DFT results

According to B2GP-PLYP-D3(BJ)//ωB97X-D3(BJ), the Fe(CO)(NO)⁻ + CO⁺ ion-pair channel of gas-phase Fe(CO)₂(NO) under electron impact (remark: not checked against measurements) has a thermochemical reaction threshold ΔE(0 K) of 13.88 eV.
At the r2SCAN-D4//ωB97X-D3(BJ) level, the gas-phase dissociative ionization e⁻ + GeH2(py) → GeH2 + pyridine⁺ + 2 e⁻ (py: pyridine) (remark: not checked against measurements) shows a thermochemical reaction threshold ΔE(0 K) of 10.00 eV.
At the CCSD(T)//ωB97X-D3(BJ) level, the GeCl₂⁺ + C₂H₄ + 2e⁻ channel in electron ionization of gas-phase GeCl₂(C₂H₄) (remark: not checked against measurements) shows a thermochemical reaction threshold ΔE(0 K) of 10.38 eV.
At the r2SCAN-D4//ωB97X-D3(BJ) level, the gas-phase dissociative electron attachment e⁻ + WCl5(PMe3) → WCl4(PMe3) + Cl⁻ (remark: not checked against measurements) shows a thermochemical reaction threshold ΔE(0 K) of -0.71 eV.
At the CCSD(T)//ωB97X-D3(BJ) level, the gas-phase dissociative electron attachment e⁻ + HfCl2(OH) → HfCl2 + OH⁻ (remark: not checked against measurements; spin-contaminated) shows a thermochemical reaction threshold ΔE(0 K) of 3.87 eV.
At the B2GP-PLYP-D3(BJ)//ωB97X-D3(BJ) level, the gas-phase dissociative ionization e⁻ + FeCp(SiH3)(CO) → Fe(SiH3)(CO)⁺ + Cp + 2 e⁻ (remark: not checked against measurements; spin-contaminated; a ground state's spin is unsure) shows a thermochemical reaction threshold ΔE(0 K) of 11.13 eV.
At the r2SCAN-D4//ωB97X-D3(BJ) level, the gas-phase dissociative ionization e⁻ + ZnMe(SH) → ZnMe + SH⁺ + 2 e⁻ (remark: not checked against measurements) shows a thermochemical reaction threshold ΔE(0 K) of 14.01 eV.
According to PBE0-D3(BJ)//ωB97X-D3(BJ), the B(SH)₂⁻ + SH channel of dissociative attachment to B(SH)₃ in the gas phase (remark: not checked against measurements) has a thermochemical reaction threshold ΔE(0 K) of 3.21 eV.
At the r2SCAN-D4//ωB97X-D3(BJ) level, the gas-phase dissociative electron attachment e⁻ + Mo(NtBu)Cl → MoCl + NtBu⁻ (remark: not checked against measurements) shows a thermochemical reaction threshold ΔE(0 K) of 4.27 eV.
According to PBE0-D3(BJ)//ωB97X-D3(BJ), the gas-phase dissociative ionization e⁻ + SnH3(NH2) → SnH2(NH2) + H⁺ + 2 e⁻ (remark: not checked against measurements) has a thermochemical reaction threshold ΔE(0 K) of 16.58 eV.
According to B2GP-PLYP-D3(BJ)//ωB97X-D3(BJ), dissociative electron capture by gaseous AlH(CF₃) to give Al(CF₃)⁻ and atomic hydrogen (remark: not checked against measurements) has a thermochemical reaction threshold ΔE(0 K) of 1.22 eV.
According to PBE0-D3(BJ)//ωB97X-D3(BJ), the gas-phase DI channel e⁻ + NiPr₂ → 2e⁻ + (CH₃)₂CHNC(CH₃)₂⁺ + H (parent molecule: diisopropylaminyl radical) (remark: not checked against measurements) has a thermochemical reaction threshold ΔE(0 K) of 9.17 eV.
According to PBE0-D3(BJ)//ωB97X-D3(BJ), the electron-induced cleavage of a free RhH(CO)₄ molecule into neutral RhH(CO)₃, the CO⁺ fragment ion and 2 outgoing electrons (remark: not checked against measurements) has a thermochemical reaction threshold ΔE(0 K) of 14.84 eV.
At the ωB97M-V//ωB97X-D3(BJ) level, the gas-phase dissociative ionization e⁻ + MoCpMe(CO) → MoCpMe⁺ + CO + 2 e⁻ (remark: not checked against measurements; a ground state's spin is unsure) shows a thermochemical reaction threshold ΔE(0 K) of 7.63 eV.
At the r2SCAN-D4//ωB97X-D3(BJ) level, the gas-phase dissociative electron attachment e⁻ + BH2(SiMe3) → BH2⁻ + SiMe3 (remark: not checked against measurements; a ground state's spin is unsure) shows a thermochemical reaction threshold ΔE(0 K) of 2.95 eV.
According to ωB97M-V//ωB97X-D3(BJ), the gas-phase dissociative electron attachment e⁻ + Sb(SiMe3)3 → Sb(SiMe3)2 + SiMe3⁻ (remark: not checked against measurements) has a thermochemical reaction threshold ΔE(0 K) of 1.89 eV.
At the ωB97M-V//ωB97X-D3(BJ) level, the gas-phase dissociative ionization e⁻ + ZrF4(OH2) → ZrF3(OH2) + F⁺ + 2 e⁻ (remark: not checked against measurements) shows a thermochemical reaction threshold ΔE(0 K) of 24.16 eV.
According to CCSD(T)//ωB97X-D3(BJ), the electron-induced cleavage of a free IrF₂(NH₂) molecule into neutral IrF₂, the NH₂⁺ fragment ion and 2 outgoing electrons (remark: not checked against measurements) has a thermochemical reaction threshold ΔE(0 K) of 13.83 eV.
According to ωB97M-V//ωB97X-D3(BJ), the gas-phase dissociative ionization e⁻ + MoCpCl2 → MoCpCl⁺ + Cl + 2 e⁻ (remark: not checked against measurements) has a thermochemical reaction threshold ΔE(0 K) of 10.54 eV.
At the B2GP-PLYP-D3(BJ)//ωB97X-D3(BJ) level, the gas-phase DI channel e⁻ + SiH₃(OH) → 2e⁻ + SiH₂(OH)⁺ + H (remark: not checked against measurements) shows a thermochemical reaction threshold ΔE(0 K) of 11.08 eV.
At the CCSD(T)//ωB97X-D3(BJ) level, the V(OH)₃⁻ + OH channel of dissociative attachment to V(OH)₄ in the gas phase (remark: not checked against measurements; some of this molecule's thresholds have a large triples correction) shows a thermochemical reaction threshold ΔE(0 K) of 3.18 eV.
According to PBE0-D3(BJ)//ωB97X-D3(BJ), the electron-impact fragmentation of Mo(O)H gas into the cation MoH⁺ and the atomic anion O⁻ (remark: not checked against measurements) has a thermochemical reaction threshold ΔE(0 K) of 11.97 eV.
At the CCSD(T)//ωB97X-D3(BJ) level, the gas-phase dissociative ionization e⁻ + MoO(Me-amd) → MoO⁺ + Me-amd + 2 e⁻ (Me-amd: N,N'-dimethylacetamidinato) (remark: not checked against measurements; some of this molecule's thresholds have a large triples correction; a ground state's spin is unsure) shows a thermochemical reaction threshold ΔE(0 K) of 12.11 eV.
At the ωB97M-V//ωB97X-D3(BJ) level, the gas-phase ion-pair formation e⁻ + MoCl2(OEt) → MoCl2⁻ + OEt⁺ (rearranged) + e⁻ (remark: not checked against measurements) shows a thermochemical reaction threshold ΔE(0 K) of 7.73 eV.
According to ωB97M-V//ωB97X-D3(BJ), dissociative electron attachment to gas-phase Zr(SiCl₃)Cl₃ forming SiCl₃⁻ and ZrCl₃ (remark: not checked against measurements) has a thermochemical reaction threshold ΔE(0 K) of -0.57 eV.
At the r2SCAN-D4//ωB97X-D3(BJ) level, the gas-phase dissociative electron attachment e⁻ + MoF2Cl → MoFCl + F⁻ (remark: not checked against measurements) shows a thermochemical reaction threshold ΔE(0 K) of 2.10 eV.
At the CCSD(T)//ωB97X-D3(BJ) level, the gas-phase electron-impact dissociative ionization InI₃ + e⁻ → I⁺ + InI₂ + 2e⁻ (remark: not checked against measurements) shows a thermochemical reaction threshold ΔE(0 K) of 12.78 eV.
According to B2GP-PLYP-D3(BJ)//ωB97X-D3(BJ), the gas-phase dissociative ionization e⁻ + Sn(nBu)Cl3 → Sn(nBu)Cl2⁺ + Cl + 2 e⁻ (remark: not checked against measurements) has a thermochemical reaction threshold ΔE(0 K) of 11.02 eV.
According to CCSD(T)//ωB97X-D3(BJ), the gas-phase dissociative ionization e⁻ + Se(OH)(OMe) → Se(OMe) + OH⁺ + 2 e⁻ (remark: not checked against measurements) has a thermochemical reaction threshold ΔE(0 K) of 15.82 eV.
According to r2SCAN-D4//ωB97X-D3(BJ), the gas-phase dissociative ionization e⁻ + Cu(NH2)2 → Cu(NH2) + NH2⁺ + 2 e⁻ (remark: not checked against measurements; the double hybrid and the other functionals disagree) has a thermochemical reaction threshold ΔE(0 K) of 14.20 eV.
According to CCSD(T)//ωB97X-D3(BJ), dissociative electron capture by gaseous SiHFBr₂ to give SiHFBr⁻ and atomic bromine (remark: not checked against measurements) has a thermochemical reaction threshold ΔE(0 K) of 1.83 eV.
According to PBE0-D3(BJ)//ωB97X-D3(BJ), the gas-phase DI channel e⁻ + SiH₂F → 2e⁻ + SiHF⁺ + H (remark: not checked against measurements) has a thermochemical reaction threshold ΔE(0 K) of 11.88 eV.